{"formula": "α-cristobalite SiO2(101) with single silanols (one OH per surface Si) at 4.9 per nm²", "case": "reaction O-VOCl2* + H → O-VOCl* + HCl (ligand's removal by a hydrogen atom; following O-H* + VOCl3 → O-VOCl2* + HCl; the grafted V is bonded to one O of the surface), in-plane supercell area 1.63 nm²", "xc": "transition-state theory on RPBE//r2SCAN+rVV10", "remark": "not checked against measurements", "log10 of the rate in s⁻¹ per unoccupied site for gas-phase reactant at 1 Torr crossing the barrier at 100 °C": 4.7, "log10 of the rate in s⁻¹ per unoccupied site for gas-phase reactant at 1 Torr crossing the barrier at 200 °C": 5.0, "log10 of the rate in s⁻¹ per unoccupied site for gas-phase reactant at 1 Torr crossing the barrier at 300 °C": 5.3, "log10 of the rate in s⁻¹ per unoccupied site for gas-phase reactant at 1 Torr crossing the barrier at 400 °C": 5.4}
{"formula": "beta-Si3N4 (0001) surface bearing 6.0 NH2 and 6.0 NH per nm²", "case": "etch step (*N)2(*NH)SiF + HF(g) → (*N)2SiF2···*NH2 (HF adding across the Si-N back bond (to *NH)), 1.50 nm² slab cell", "xc": "transition-state theory on ωB97M-V//r2SCAN+rVV10", "remark": "r2SCAN+rVV10 missed its lab check on barriers", "base-10 logarithm of the forward rate per unoccupied site in s⁻¹, from the gas at 1 Torr, 250 °C": -5.0, "base-10 logarithm of the forward rate per unoccupied site in s⁻¹, from the gas at 1 Torr, 600 °C": -2.1, "lg(k/s⁻¹) at 25 °C, reactant already adsorbed": -11.3, "lg(k/s⁻¹) at 250 °C, reactant already adsorbed": -1.1, "lg(k/s⁻¹) at 600 °C, reactant already adsorbed": 4.4}